DFT results

With r2SCAN, we obtain for the H interstitial in Ti2CN (space group I41/amd) (most favorable position, H 1-fold coordinated by C) a minimum H-C distance of 1.13 angstrom and a d(H–nearest ideal C site) of 1.09 angstrom.
Calculations on H at a vacancy trap on the Nb sublattice of columbium carbide (NbC) (space group Fm-3m) (hydrogen with 1 C in its first coordination shell) with r2SCAN yield a minimum H-C distance of 1.10 angstrom, a distance from H to the nearest occupied ideal C lattice site of 1.09 angstrom and a d(H–nearest vacant Nb site) of 1.2 angstrom.
Calculations on interstitial H diffusion in Ta2AlC (space group P63/mmc) (at the highest-energy saddle point for 3D diffusion, H coordinated by 1 C) with r2SCAN yield a minimum H-C distance of 1.16 angstrom, a d(H–nearest ideal C site) of 1.08 angstrom and a hydrogen hopping distance of 4.23 angstrom.
Calculations on interstitial H diffusion in tantalum(IV) carbide (TaC) (space group Fm-3m) (at the highest-energy saddle point for 3D diffusion, H coordinated by 1 C and 3 Ta) with r2SCAN yield a minimum H-C distance of 1.64 angstrom, a minimum H-Ta distance of 1.86 angstrom, a d(H–nearest ideal C site) of 1.52 angstrom and a hydrogen hopping distance of 0.86 angstrom.
With r2SCAN, we obtain for interstitial H diffusion in tungsten monocarbide (WC) (space group P-6m2) (at the highest-energy transition state for diffusion along [001], H coordinated by 1 C) a minimum H-C distance of 1.19 angstrom, a d(H–nearest ideal C site) of 1.16 angstrom and a hydrogen hopping distance of 2.84 angstrom.
Calculations on interstitial H diffusion in titanium(IV) carbide (TiC) (space group Fm-3m) (at the highest-energy saddle point for 3D diffusion, H coordinated by 4 C and 4 Ti) with r2SCAN yield a minimum H-C distance of 1.89 angstrom, a minimum H-Ti distance of 1.92 angstrom, a d(H–nearest ideal Ti site) of 1.88 angstrom and a hydrogen hopping distance of 1.29 angstrom.